DFT results

[ωB97X-D3(BJ)] product complex for the gas-phase ligand-exchange reaction WBr5 + SiH(CH3)3 → WHBr4 + SiBr(CH3)3, in the doublet electronic state: r(Si–Br) for the bond made in the reaction = 2.29 Å, Mayer bond order of the new Si–Br bond made by the reaction = 0.90
[ωB97X-D3(BJ)] saddle point for the gas-phase WBr5 + SiH2Cl2 → WHBr4 + SiHBrCl2 ligand-exchange reaction, doublet pathway: bond-forming Si···Br distance = 2.39 Å, Mayer bond order of the developing silicon–bromine bond = 0.80